Simulation summary

| Formula | Symmetry | Method | Remark | Net magnetic moment [μB per atom] |
|---|---|---|---|---|
| orthorhombic AlAsSZn | Pmm2 | r2SCAN | - | 0.00 |
| TiP-type ZrAs | P63/mmc | r2SCAN | - | 0.00 |
| rhombohedral InNbO$_3$ | R-3 | r²SCAN+rVV10 | - | 0.00 |
| orthorhombic HfIrZr | Pnma | r2SCAN | - | 0.00 |
| Zr11Co4Al9 | Cmmm | r2SCAN | - | 0.00 |
| cubic AgCo$_2$Te$_4$ | Fd-3m | r2SCAN | - | 0.00 |
| tetragonal RuSi$_3$Th | I4mm | r2SCAN | - | 0.00 |
| orthorhombic Ca$_3$O$_7$Zr$_2$ | Cmc2$_1$ | r²SCAN+rVV10 | - | 0.00 |
| monoclinic Cu$_{16}$Ge$_8$Hg$_7$S$_{32}$Zn | Cm | r²SCANh | - | 0.00 |
| Sm3GaC | Pnma | r2SCAN | 4f moments left out | 0.00 |
| orthorhombic Ag$_5$Mg$_2$Sn | Pbam | r2SCAN | - | 0.00 |
| tetragonal PdTi$_5$ | P4/mmm | r²SCAN+rVV10 | - | 0.00 |
| orthorhombic Dy$_2$FeN$_3$ | Immm | r2SCAN | 4f moments left out | 0.00 |
| Ba4H6O | P42/nmc | r2SCAN | - | 0.00 |
| RuCu3Si8P12 | P1 | r2SCAN | - | 0.00 |
| orthorhombic CsHgTe$_3$Y | Cmcm | r²SCAN+rVV10 | - | 0.00 |
| rhombohedral O$_{12}$P$_3$ScW | R-3 | r2SCAN | - | 0.00 |
| rock-salt zirconium nitride | Fm-3m | r2SCAN | - | 0.00 |
| tetragonal Cd$_4$Mg$_8$S$_{16}$SnZn$_3$ | I-4m2 | r²SCANh | - | 0.00 |
| tetragonal As$_2$Rh$_4$Sr | P4$_2$/mnm | r2SCAN | - | 0.00 |
| triclinic AsSSi | P-1 | optB86b-vdW | - | 0.00 |
| tetragonal BeHgSe$_2$ | I-42d | HSE06 | - | 0.00 |
| orthorhombic Li$_3$MgPt$_2$ | Pmm2 | r²SCAN+rVV10 | - | 0.00 |
| orthorhombic C$_2$InLiN$_4$ | Pbcn | HSE06 | - | 0.00 |